Computed values

Task: estimate the HSE06 on r²SCAN geometries result for a Zn atom (bonded to 5 O; 3.78 Å from the defect) at an O vacancy (charge +2; the missing O was bonded to 2 Ga and 1 Zn; nearest metals Ga at 1.8 Å, Zn at 1.9 Å, Ga at 2.7 Å, In at 3.1 Å and Zn at 3.1 Å) in amorphous indium gallium zinc oxide with an atomic ratio of In:Ga:Zn = 1:3:6 (remark: such values missed their lab check; a learned potential made the glass).
Answer: ⁶⁷Zn C_Q 6.0 MHz

Task: estimate the LAK on r²SCAN geometries result for a Ga atom (bonded to 5 O at 1.82 to 2.20 Å) in Ga₂O₃ (amorphous) (sample 8, generated by quenching, no defect introduced) (remark: such values missed their lab check; a learned potential made the glass).
Answer: ⁷¹Ga quadrupolar coupling constant C_Q -26.4 MHz